crystal  system  method  remark  isotropic ¹¹⁵In hyperfine coupling [MHz]  principal ¹¹⁵In hyperfine value (smallest in size) [MHz]  principal ¹¹⁵In hyperfine value (middle in size) [MHz]  principal ¹¹⁵In hyperfine value (largest in size) [MHz]
InGaZnO4 (amorphous, low density, 5.53 g/cm³)  In atom (neighbours O at 2.03, 2.07, 2.17, 2.18 and 2.23 Å; nearest metal Ga at 2.94 Å; 2.26 Å from the defect) at an O vacancy (charge +1; the missing O was bonded to 3 In and 1 Ga; nearest metals Ga at 1.8 Å, In at 2.3 Å, In at 2.5 Å, In at 2.7 Å and Ga at 3.3 Å)  HSE06 on r2SCAN geometries  not checked against measurements; a learned potential made the glass; this method's Ga and In couplings were 30 to 70% too small in two measured radicals; the isotropic part lacks core polarization; this form is never the stable one in HSE06  -1.0  -9.1  -10.5  16.7